Computed values

SiO2 on Si(001) (model 2), O vacancy (charge 0; 1.4 Å into the amorphous SiO2 from the interface; nearest its centre are Si at 1.1 Å, Si at 1.4 Å and O at 2.2 Å) in a stack
functional: PBEsol on HSE06 geometries
remark: atoms' shifts narrowly missed their lab check; one small model of the interface
defect-induced Si 2p BE shift in the initial-state approximation (one atom, 3.9 Å from the defect center): 0.10 eV
defect-induced O 1s BE shift in the initial-state approximation (one atom, 4.0 Å from the defect center): -0.10 eV
defect-induced Si 2p BE shift in the initial-state approximation (one atom, 4.1 Å from the defect center): 0.00 eV

film of HfO<sub>2</sub> on SiO<sub>2</sub>-covered Si(001), Si dangling bond (backed by two Si and one O) with added F (charge 0; 0.2 Å into the Si from the Si/SiO2 interface at the channel's upper face; nearest its centre are F at 0.8 Å, Si at 0.8 Å and O at 2.1 Å) in a stack
functional: PBEsol on HSE06 geometries
remark: atoms' shifts narrowly missed their lab check; one small model of the interface
defect-induced Si 2p BE shift in the initial-state approximation (one atom, 3.9 Å from the defect center): -0.03 eV
defect-induced O 1s BE shift in the initial-state approximation (one atom, 3.9 Å from the defect center): -0.04 eV
average initial-state Si 2p BE shift due to the defect for 2 atoms 4.3 Å from its center: 0.03 eV
defect-induced Si 2p BE shift in the initial-state approximation (one atom, 4.4 Å from the defect center): -0.02 eV